First-principles data

m-HfO2, pair made of a vacancy on the Hf sublattice and a W dopant on a Hf site, total magnetic moment 0 μB for q = 0 and 1 μB for q = -1; HSE06 (remark: one charge is never the lowest (negative U); from an extrapolated curve; such values missed their lab check); relaxation energy (charge 0, from the geometry of charge -1): 2.87 eV